First-principles data

Compound	Case	Functional	Remark	min. Ta-N bond distance [Å]	Longest Ta-N bond distance [Å]	r(Ta_surf–N_ads) [Å]
bare, distorted (100) surface of cubic TaN	surface Ta atom (bonded to 5 N, and to N of the adsorbate; 0.5 Å below the adsorbate-free surface's top heavy atom; one of 3 alike) beside intact adsorbed benzotriazole, surface coverage 0.65 nm⁻²	r2SCAN+rVV10	the thin slab distorts; the surface is metastable, as it has a lower form	2.19	2.36	2.18